{"compound": "clean β-Ga₂O₃(010) surface", "system": "surface Ga atom (bonded to 5 O; 1.6 Å below the adsorbate-free surface's top heavy atom) beside reacted SiH(NMe2)3 (split into C4H12N2Si (on Ga and O), H (on Ga) and C2H6N (on Ga)), adsorption density 0.73 nm⁻²", "method": "PBEsol ΔSCF on r2SCAN+rVV10 geometries", "remark": "its lab check passed, but had no case like this; the surface is metastable, as it has a lower form; other products may be lower", "Ga 2p3/2 relative binding energy (substrate line set to zero) [eV]": -0.03}
{"compound": "AlN(10-10), with one OH on each top Al and one H on each top N", "system": "Ga atom (bonded to 3 C, and to O of the surface) of intact adsorbed GaMe3, coverage 1.08 per nm²", "method": "r2SCAN ΔSCF on r2SCAN+rVV10 geometries", "remark": "not checked against measurements; the surface is metastable, as it has a lower form", "XPS shift ΔE_B of Ga 2p3/2 relative to Ga with 3 C neighbours in trimethylgallium vapour [eV]": -2.14, "initial-state effect on the Ga 2p3/2 CLBE shift, referenced to Ga bonded to 3 C in GaMe3 vapor [eV]": -1.11, "final-state term of the Ga 2p3/2 CLS (total minus initial-state part) relative to Ga bonded to 3 C in gaseous GaMe3 [eV]": -1.03}
{"compound": "(0001) surface of β-Si₃N₄ with OH and NH coverages of 6.0 and 6.0 nm⁻²", "system": "Ga atom (bonded to 3 C, and to O of the surface) of intact adsorbed GaMe3, adsorption density 0.67 nm⁻²", "method": "PBEsol ΔSCF on r2SCAN+rVV10 geometries", "remark": "not checked against measurements; the surface is metastable, as it has a lower form", "XPS shift ΔE_B of Ga 2p3/2 relative to Ga with 3 C neighbours in trimethylgallium vapour [eV]": -1.21}